Ba2SrCaO4 (space group P2/m), +1.8% shear strain between [100] and [010] by DD-r²SCANH → calculated minimum vertical band gap 4.850 eV
Zn2ZrO4 (space group C2/m) by SCAN+rVV10 → electron effective mass 0.38 m_0
V3N (space group P6322), keeping the Fe3N lattice by HSE06 → density of states within about 0.2 eV of the Fermi energy 0.671 states/eV per atom
rutile niobium(IV) oxide by LAK → density of states within about 0.2 eV of the Fermi energy 0.442 states/eV per atom
Mo4W3Nb2 (space group P-3m1) by N12 → density of states within about 0.2 eV of the Fermi energy 0.477 states/eV per atom
BiLi2RbBr6 (space group R-3) by r2SCAN → mass density 3.705 g/cc, average distance from each atom to its closest neighbor 2.820 angstrom, unit-cell parameter a 7.004 angstrom, cell parameter along the c axis 24.93 angstrom, mean nearest-neighbour (NN) distance of bromine for a coordination number of 3 2.812 angstrom
Sr4SnTe5 (space group I4/mmm) by GW (G0W0@HSE06) → calculated bandgap energy 1.46 eV
Fr2PdPtH4 (space group Amm2) by r2SCAN → mean atomic volume 23.0 A^3/atom